Simulation summary

At the rev-vdW-DF2//r²SCAN+rVV10 level, HfCl4 adsorbed on a full inhibitor layer of butylphosphonic acid (bound by BuPO3H2 + OH* → PC4H10O3* + H2O; 3.4 per nm²) on amorphous SiO2 film surface with an areal OH density of 4.1/nm² (simulation cell cross-section 1.45 nm²) (remark: not checked against measurements; includes a rearrangement of the surface; one patch of a glass that a learned potential made; the slab has a lower form) shows an adsorption energy for molecular (undissociated) adsorption, negative if favourable of -1.62 eV.